We ran PBE on a sheet of SnGeSSe (Pmc21) (2 layers) (remark: doubtful) and found that its ionization potential is 4.83 eV.
We ran PET-OMAD-S (machine-learned potential) on a Sb_Ge center in ordered Si0.5Ge0.5 (Imm2, orthorhombic) (on 1 of 16 sublattice sites) and found that its substitution energy is 0.67 eV.
When the ordered Cd0.5Zn0.5Se(11-20) surface (P3m1, trigonal) (8.3 Å slab) is calculated with PBEsol, the surface energy is 0.28 J/m².
Experimentally, MgO (Fm-3m) has an ionisation energy of 6.7 eV (MIES). When a (110)-oriented surface of magnesium oxide (MgO) (Fm-3m, cubic) (7.5 Å slab) is calculated with HSE06@PBE, the ionization potential is 5.97 eV.